{"formula": "Y2Cr2C3", "sg": "C2/m", "case": "P substituting for C (3-fold site), 1 in 12", "xc": "AM05", "DOS near EF (about ±0.4 eV) [states/eV per atom]": 0.639}
{"formula": "germanium carbide", "sg": "Cmc2_1, #36", "xc": "r2SCAN meta-GGA", "length of lattice vector a [Å]": 3.230, "unit-cell parameter b [Å]": 5.592, "unit-cell edge length c [Å]": 15.86, "crystallographic density Dx [g/cm^3]": 5.888, "avg. NN distance rNN [Å]": 1.978, "Ge–neighbour distance averaged over the 4 closest atoms [Å]": 1.979}
{"formula": "BaCd2Sr", "sg": "R3m, #160", "xc": "DFT (PBEsol)", "DOS near EF (about ±0.4 eV) [states/eV per atom]": 0.931}
{"formula": "GeSe10Sn4", "sg": "P-3m1, #164", "case": "point defect Pb_Sn (site 2 of 2), 1-in-12 replacement", "xc": "B3LYP+SOC", "calculated max. energy gap near EF [eV]": 0.986, "calculated E_LUMO − E_HOMO [eV]": 0.986}
{"formula": "Pt3S8Sn", "sg": "P2/m, #10", "xc": "rVV10", "lowest optical-branch frequency at the BZ center (negative for an imaginary mode) [cm-1]": 57.45}
{"formula": "Se4SiY5", "sg": "I4/m, #87", "case": "point defect Se_i⁰, 30-atom cell, μi = μi(pure element)", "xc": "HSE06 hybrid DFT", "remark": "doubtful: it includes the strain energy of another functional's geometry", "defect formation energy [eV]": 1.66}
{"formula": "AlGa2Zr6", "sg": "P-62m, #189", "case": "(10-10) face, 6.5 Å slab", "xc": "HSEsol", "DOS near EF (about ±0.2 eV) [states/eV per atom]": 1.341}
{"formula": "AsLaORh", "sg": "P4/nmm, #129", "case": "point defect Sb_As, 1-in-8 replacement", "xc": "DFT (PBEsol)", "energy of substitution [eV]": 0.54}
{"formula": "zinc-blende scandium nitride", "xc": "r2SCAN meta-GGA", "onset of the high-absorption region (α ≥ 10/μm) [eV]": 3.019, "reflectance R at λ = 589 nm [%]": 21.20, "n(589 nm)": 2.707, "k (589 nm)": 0.000, "n(193 nm)": 2.790, "k (193 nm)": 2.568, "experiment": "ScN (Fm-3m): refractive index = 2.46"}
{"formula": "Ca4IrZn", "sg": "C2/c, #15", "case": "(001) face, 8.2 Å slab", "xc": "DFT-LDA", "vacuum work function [eV]": 2.00}
{"formula": "Na4NiO6Te", "sg": "P-1, #2", "case": "point defect V_Na⁰ (site 5 of 5), 48-atom supercell", "xc": "SCAN+rVV10", "calculated E_LUMO − E_HOMO [eV]": 0.647}
{"formula": "CuGeZr", "sg": "P4/nmm, #129", "case": "(001) face, 13.3 Å slab", "xc": "HSE06 hybrid DFT", "remark": "doubtful: it includes the strain energy of another functional's geometry", "γ_surf [J/m^2]": 2.00}
{"formula": "indium niobate", "sg": "P2/c, #13", "case": "point defect Ir_Nb, 1-in-4 replacement", "xc": "HSE06 hybrid DFT", "calculated max. energy gap near EF [eV]": 1.440, "calculated E_LUMO − E_HOMO [eV]": 1.440, "total spin magnetic moment of the cell [Bohr magnetons]": 2, "largest on-site spin moment [Bohr magnetons]": 0.971}
{"formula": "CaRh3Ga2", "sg": "P6/mmm", "case": "neutral H interstitial, 36-atom cell", "xc": "HSE06 hybrid DFT", "DOS near EF (about ±0.4 eV) [states/eV per atom]": 0.371}
{"formula": "D019 MoCo3", "sg": "P63/mmc", "case": "Au substituting for Mo, 1 in 6", "xc": "r2SCAN+rVV10", "DOS near EF (about ±0.4 eV) [states/eV per atom]": 0.865, "spin polarization near the Fermi level [%]": -24.07, "total spin magnetic moment of the cell [Bohr magnetons]": 16.48, "largest on-site spin moment [Bohr magnetons]": 1.350}
{"formula": "AsMn2P", "sg": "Pmn2_1, #31", "xc": "DFT (PBEsol)", "mean atomic volume [Å³ per atom]": 12.5}
{"formula": "AgCu6", "sg": "Immm", "case": "(110) surface, 8.4 Å film", "xc": "r2SCAN+SOC", "DOS near EF (about ±0.2 eV) [states/eV per atom]": 0.308}
{"formula": "Hf6TiC5N2", "sg": "Cm", "case": "neutral Hf vacancy (site 4 of 6), 42-atom cell, from the pure elements", "xc": "r2SCAN+SOC", "remark": "doubtful: it includes the strain energy of another functional's geometry", "defect formation energy [eV]": 8.85}
{"formula": "MgHg2SSe2", "sg": "Cmc21", "xc": "HSE06 hybrid DFT", "formation enthalpy [eV per atom]": -0.69}
{"formula": "AuNb5Pd4", "sg": "P4/mmm, #123", "xc": "DFT-LDA", "remark": "doubtful: it includes the strain energy of another functional's geometry", "formation enthalpy [eV per atom]": -0.29}
{"formula": "MgAu4Zn2Al", "sg": "R-3m", "xc": "HSE06 hybrid DFT", "DOS near EF (about ±0.4 eV) [states/eV per atom]": 0.216}
{"formula": "AuGeLa2", "sg": "Fm-3m, #225", "case": "(110) face, 7.9 Å slab", "xc": "HISS+SOC", "calculated E_gap [eV]": 0.00}
{"formula": "Cd4MgS8Zn3", "sg": "Cm, #8", "xc": "SevenNet-l3i5 (machine-learned potential)", "VRH shear modulus G [GPa]": 18.67, "Young's modulus (Voigt–Reuss–Hill average) [GPa]": 50.58, "VRH Poisson's ratio": 0.354}
{"formula": "CoCuFeGeSn", "sg": "Pmma, #51", "xc": "HSE06 hybrid DFT", "calculated E_gap [eV]": 0.00}